{"compound": "BaSrTi₂O₆", "space_group": "P4/mmm, No. 123", "method": "DFT (PBEsol)", "electron effective mass [m_e]": 0.56}